Simulation summary

α-cristobalite SiO2(101) with 4.9 single silanols per nm², band of the torsion of OH bonded to Si (mixed with the bend of OH bonded to Si; the higher in wavenumber of 2 such; one mode per cell) at the reacting site after the step Hf-O-H* + SiH(NMe2)3 → Hf-O-SiH(NMe2)2* + HNMe2 (earlier: HfCl4 binds at O-H and loses Cl as HCl, then H2O replaces the grafted group's Cl with OH, releasing HCl (three times)), 1.6 nm² cell by r²SCAN+rVV10 (remark: not checked against measurements; the product may have lower forms) -> absolute IR intensity A per cell (E-field perpendicular to the surface) 12 km/mol
zinc-blende GaAs (F-43m), As on Ga's site next to interstitial H, charge 0, spin 1/2, about C3v symmetry, nucleus: As with 1 H at 1.56 Å and 3 As at 2.52 Å, part of the defect, 2.52 Å from the atom with the most spin by DFT-HSE06 (remark: this charge is never the stable one; the isotropic part lacks core polarization; in a test radical the isotropic part was over 25% off the all-electron value) -> isotropic hyperfine coupling to arsenic-75 2616 MHz, ⁷⁵As dipolar hyperfine coupling A$_{dip}$ (A∥ = A$_{iso}$ + 2A_dip) 31.2 MHz
Ga diffusion along the coincidence interface of Rh(111) with O-terminated α-quartz SiO2(0001), matched at 13:4 surface cells, rotated by 13.9°, SiO2 strained by -1.5% and -1.5% by DFT-PBEsol (remark: the same calculation in r2SCAN missed its lab check; an idealized interface) -> E$_m$ of the substitutional Ga–Rh vacancy pair along [-101] 2.77 eV, E$_m$ of the substitutional Ga–Rh vacancy pair along [1-21] 2.77 eV, diffusion barrier of the Ga interstitial or interstitialcy along [-101] 1.60 eV, diffusion barrier of the Ga interstitial or interstitialcy along [1-21] 1.60 eV
amorphous In-Ga-Zn oxide (In:Ga:Zn = 1:3:2), Ga atom (bonded to 4 O; 3.35 Å from the defect) (the lower in coupling of 2 such) at interstitial H (charge -1; as H on metal; nearest metals Ga at 1.8 Å, In at 1.9 Å, Ga at 3.1 Å, Ga at 3.3 Å and Ga at 3.3 Å) by LAK on r²SCAN geometries (remark: such values missed their lab check; a learned potential made the glass; usually not the lowest form at this charge; includes a lasting rearrangement of the glass) -> gallium-71 quadrupolar coupling C_Q -15.6 MHz
β-Si$_3$N$_4$ (0001) with surface densities of 6.0 nm⁻² for NH$_2$ and 6.0 nm⁻² for NH, C atom (in a molecule with no bond to the surface; bonded to 3 H and C; one of 12 alike) of intact adsorbed Hf(OtBu)4, adsorbed at a surface density of 0.67 × 10¹⁴ per cm² by PBEsol ΔSCF on r²SCAN+rVV10 geometries (remark: not checked against measurements) -> core-level C 1s binding-energy shift (relative to C bonded to 3 H and C in gaseous Hf(OtBu)4) -0.76 eV
θ-Al2O3 (C2/m), Ga on Al's site next to N on O's site, charge 0, spin 1/2, on the Al site with 4 O at a mean 1.77 Å and the O site with 3 Al at a mean 1.79 Å, about C1 symmetry, nucleus: O with 3 Al at 1.76 to 1.88 Å, 2.9 Å from the atom with the most spin by r²SCAN on HSE06 geometries -> ¹⁷O quadrupolar coupling constant C$_Q$ 3.50 MHz, spin density integrated over the atom's Voronoi cell 0.024 electrons
SiC (F-43m), substitutional Sc on the Si site at the C-core 30° Shockley partial, Burgers vector 1/6⟨112⟩, line along ⟨110⟩, glide plane (111), core structure: glide set, with its core atoms paired along the line, one defect per 12.3 Å of line by DFT-r2SCAN (remark: this method missed its lab check in Si) -> E$_b$ to the dislocation (q = -1, E$_b$ > 0 attractive) 1.23 eV, E$_b$ to the dislocation (q = 0, E$_b$ > 0 attractive) 1.68 eV
bulk crystalline ZnF$_2$ (P42/mnm), etch reaction ZnF2(s) + Hdmae(g) → ZnF(dmae)(g) + HF(g) (dmae = 2-dimethylaminoethoxide) by ωB97M-V//r²SCAN+rVV10 (remark: only r2SCAN+rVV10 has a lab check's verdict) -> ΔE$_{overall}$ per atom removed 2.43 eV